[DFT (r2SCAN)] PoO₂ (space group Pbca, No. 61): compression modulus = 70 GPa
[DFT (r2SCAN)] InNaSb₄ (space group Pnma, No. 62): compression modulus = 22 GPa
[DFT (r2SCAN)] TaO₂Br (space group Im3̄, No. 204): compression modulus = 68 GPa
[DFT (r2SCAN)] MoBa₂O₄ (space group I4/mmm, No. 139): compression modulus = 125 GPa
[DFT (r2SCAN)] beta-BaB₄O₇: compression modulus = 174 GPa
[r2SCAN+rVV10] Tc₂YSi₂ (space group I4/mmm, No. 139): compression modulus = 154 GPa
[DFT (PBEsol)] YCu2Si2 (space group I4/mmm): compression modulus = 129 GPa
[DFT (r2SCAN)] Be₂Pd (space group Pnma, No. 62): compression modulus = 166 GPa
[r2SCAN+rVV10] Ba₂Ge₄Te₃Se₇ (space group F4̄3m, No. 216): compression modulus = 29 GPa
[r2SCAN+rVV10] BeMg₃Te₄ (space group P4̄3m, No. 215): compression modulus = 43 GPa
[DFT (r2SCAN)] IrCoTi₂Li₂Si₂ (space group I4̄2d, No. 122): compression modulus = 173 GPa
[DFT (r2SCAN)] CsBa2LaNi8P8 (space group P4/nmm): compression modulus = 73 GPa
[r2SCAN+rVV10] PtBi3 (space group Im-3): compression modulus = 77 GPa
[DFT (r2SCAN)] Zn₇O₆S (space group P6₃, No. 173): compression modulus = 135 GPa
[r2SCAN+rVV10] ordered BeTe₀.₈S₀.₂ (space group C2, No. 5): compression modulus = 67 GPa
[DFT (r2SCAN)] ScAlTeO6 (space group P42nm): compression modulus = 206 GPa